trigonal FeZr₆Sb₂ (space group P31m, no. 157), substitutional scandium impurity at the zirconium site (14-fold site), site fraction 1/18 | DFT (PBEsol) | substitutional energy: 0.1 eV
(110)-oriented tetragonal BaGeP₂ surface (space group I4̄2d, no. 122), 10.2 Å thick film | DFT (r2SCAN) | γ_surf: 0.5 J m-2
(110)-oriented tetragonal Al₄InCo₅ surface (space group P4/mmm, no. 123), 6.0 Å thick film | BEEF-vdW | electronic density of states near the Fermi level (within about 0.2 eV): 0.914 states/eV per atom
monoclinic Zn₃MgS₂Te₂ (space group Pm, no. 6) | TASK | electron effective mass m*: 0.23 m_0